| compound | system | theory | remark | cell-specific log10 permeability (mol/(m s Pa), dilute gas, T = 25 °C) | cell-specific log10 permeability (mol/(m s Pa), dilute gas, T = 200 °C) | cell-specific log10 permeability (mol/(m s Pa), dilute gas, T = 400 °C) |
|---|---|---|---|---|---|---|
| glassy GeSe | one N2 molecule, at one cell's bottleneck, in a ring of 8 Ge and 5 Se atoms, centred 2.01 Å from the nearest atom of the undisturbed glass, closest contact N to Se 2.78 Å | transition-state theory on r²SCAN+rVV10 | not checked against measurements; a learned potential made the glass; the barrier is only a lower bound for its path; a lower path may be missing; the top is approximate, as no saddle converged; uncertain by an order of magnitude or more; a real film may be far more permeable | -40.8 | -31.3 | -26.4 |